Q: What does LAK on r2SCAN geometries give for an O atom (bonded to 5 In; to 4 In without the defect; 3.93 Å from the defect) at interstitial H (charge +1; as a hydroxyl; nearest metals In at 2.5 Å, In at 2.6 Å, Ga at 2.6 Å, In at 3.0 Å and In at 3.3 Å) in amorphous In-Ga oxide (In:Ga = 2:1) (remark: such values missed their lab check; a learned potential made the glass)?
A: The oxygen-17 quadrupolar coupling C_Q is 2.79 MHz.

Task: estimate the LAK on r2SCAN geometries result for an O atom (neighbours Ga at 1.83 Å (which has 4 O), Ga at 1.89 Å (4 O), Ga at 2.14 Å (5 O); 1.45 Å from the defect) at an O vacancy (charge +2; the missing O was bonded to 1 In and 2 Ga; nearest metals Ga at 1.7 Å, Ga at 2.3 Å, In at 2.5 Å, Ga at 3.0 Å and Ga at 3.2 Å) in amorphous indium-gallium oxide (1:5 In:Ga) (remark: such values missed their lab check; a learned potential made the glass).
Answer: oxygen-17 quadrupolar coupling C_Q 5.47 MHz and asymmetry parameter η of the electric field gradient tensor 0.78

Task: estimate the HSE06 on r2SCAN geometries result for an O atom (bonded to 1 In and 2 Ga at 1.85 to 2.06 Å) in amorphous indium-gallium oxide (1:2 In:Ga) (quenched, defect-free, sample ID 3) (remark: such values missed their lab check; a learned potential made the glass).
Answer: oxygen-17 quadrupolar coupling C_Q 5.57 MHz